DFT results

α-cristobalite SiO2(101) with 4.9 Si-H per nm², etch step (*O)3SiH + HF(g) + HF(g) → (*O)3SiF + HF(g) + H2(g) (HF replacing H, with a second HF as the proton's relay), lateral cell size: 1.63 nm² by rev-vdW-DF2//r2SCAN+rVV10 (remark: not checked against measurements) → energy of co-adsorption of both molecules prior to reaction (exothermic negative) -0.70 eV, overall reaction energy (isolated reactants to isolated products) -1.37 eV, reaction energy from separated reactants to adsorbed products -1.67 eV, energy change on desorption of both gaseous product molecules 0.30 eV